First-principles data

thermal ALD of rhodium on Rh(111) with Rh(CH2CHCH2)(CO)2 as the precursor, followed by O2 and then NH3, doses: 10 Pa for 2 s then 100 Pa for 10 s then 100 Pa for 10 s, with 5 s purges / a mean-field microkinetic model on RPBE//rev-vdW-DF2 (worse than guessing on published processes) (remark: this model missed its lab check; depends on steps whose barriers are unknown; the model has no sink for the precursor's carbon, so any that stays limits growth; unlimited, CVD-like growth from an endless supply of gas, with solid C favoured; the outcome rests on a by-product's vapour pressure, which is very unsure) / net Rh deposition per ALD cycle at 400 °C: 370 atoms/nm²
Rh(CH2CHCH2)(CO)2/SiH3Cl thermal ALD process for RhSi on Si-terminated RhSi(011) (MnP type, b < a < c setting), doses: 10 Pa for 2 s then 100 Pa for 10 s, with 5 s purges / a mean-field microkinetic model on rev-vdW-DF2 (worse than guessing on published processes) (remark: this model missed its lab check; growth from the precursor alone may be false; the model has no sink for the precursor's carbon, so any that stays limits growth; some by-products' volatility is assumed; unlimited, CVD-like growth from an endless supply of gas, with solid C favoured) / net Rh deposition per ALD cycle at 400 °C: 42 atoms/nm² / net Si deposition per ALD cycle at 400 °C: 56 atoms/nm²